First-principles data

W4S7Se (P3m1) (+1% (0001) biaxial strain) was studied in GFN1-xTB (tight binding), where its electron effective mass m* equals 0.57 m_e. Within LAK, Ti2GeO6 (C222) (remark: doubtful) is found to have an electron effective mass m* of 1.44 m_e. Within LDA, In5ScN6 (P31m) is found to have an electron effective mass m* of 0.14 m_e. Within PBE, RbLiSO (P3m1) is found to have an electron effective mass m* of 0.97 m_e. Within PBEsol, Ca2WTeO8 (I-4) is found to have an electron effective mass m* of 1.12 m_e. phenacite-type Ge3N4 (-1% (0001) biaxial strain) was studied in PBE, where its electron effective mass m* equals 0.24 m_e. GeSi6C7 (R3m) was studied in GFN1-xTB (tight binding), where its electron effective mass m* equals 0.52 m_e. Sc3In2N5 (I4/mmm) (+0.75% biaxial strain in the (110) plane) was studied in PBEsol (remark: doubtful: the gap is so narrow that the bands may be inverted), where its electron effective mass m* equals 0.24 m_e. A sheet of Pb2SSe was studied in PBE (remark: doubtful), where its electron effective mass m* equals 0.13 m_e. Within r2SCAN+D3(BJ), Al2SeS (P-6m2) is found to have an electron effective mass m* of 0.83 m_e. Within r2SCAN+rVV10, TaVMoO8 (Cm) (ε_[001] = +1%, uniaxial) is found to have an electron effective mass m* of 1.27 m_e. rutile MgF2 (P4_2/mnm) (uniaxially strained by +1.6% along [110], zero transverse strain) was studied in PBE, where its electron effective mass m* equals 0.53 m_e. Ga5AlP6 (Cm) (+0.75% shear deformation between [001] and [010]) was studied in PBE (remark: doubtful), where its electron effective mass m* equals 0.16 m_e. Within PBE, GaAlO3 (Cm) (-4.5% biaxial strain in the (001) plane) is found to have an electron effective mass m* of 0.32 m_e. Within PBEsol, BaCaZr2O6 (Fm-3m) is found to have an electron effective mass m* of 0.49 m_e. Ta3NbO10 (Cm) (biaxially strained by +1.5% in the (100) plane, cell otherwise fixed) was studied in PBEsol (remark: doubtful), where its electron effective mass m* equals 0.44 m_e. Sc2AlN3 (I-4m2) was studied in PBEsol, where its electron effective mass m* equals 0.65 m_e. Within PBE+D3, 15R-SiC is found to have an electron effective mass m* of 0.36 m_e. As measured, SiC (R3m) has an electron mass of 1 m_e (15R). Within PBEsol, CaBrCl (P2/m) (biaxially strained by +2.4% in the (001) plane, cell otherwise fixed) is found to have an electron effective mass m* of 0.51 m_e. La3YO6 (Pm) (-1.5% biaxial strain in the (001) plane, other dimensions held) was studied in PBEsol, where its electron effective mass m* equals 1.21 m_e. Within revTPSS, MgCd4Zn3O8 (Pm) (ε_[001] = -2.4%, uniaxial) (remark: doubtful: the gap is so narrow that the bands may be inverted) is found to have an electron effective mass m* of 0.07 m_e. Hf2S3Se (P3m1) was studied in LDA, where its electron effective mass m* equals 0.51 m_e. YIn2N3 (P-3m1) was studied in PBEsol, where its electron effective mass m* equals 0.12 m_e. GeSi2O6 (C222) was studied in PBEsol, where its electron effective mass m* equals 0.54 m_e. Within PBEsol, Pb4SSeTe2 (P2/m) (remark: doubtful) is found to have an electron effective mass m* of 0.13 m_e. Ge3Si3N8 (P3) was studied in PBEsol, where its electron effective mass m* equals 0.39 m_e. Within PBEsol, In7AlP7As (Pm) (+1.5% biaxial strain in the (001) plane, other dimensions held) is found to have an electron effective mass m* of 0.04 m_e. BaO (P4/nmm) was studied in optB88-vdW, where its electron effective mass m* equals 0.54 m_e. As measured, BaO (phase not stated) has an electron mass of 0.86 m_e (500 to 700 K, polaron, Hall mobility). GeHf2N4 (Pm) was studied in PBEsol, where its electron effective mass m* equals 0.40 m_e. Within PBEsol, SrCaTi2O6 (I-42m) (-3% (001) biaxial strain) (remark: doubtful) is found to have an electron effective mass m* of 0.91 m_e. InGa3Se4 (P3m1) was studied in LDA, where its electron effective mass m* equals 0.07 m_e. CsRbPb2I6 (P4/mmm) was studied in RPBE, where its electron effective mass m* equals 0.16 m_e.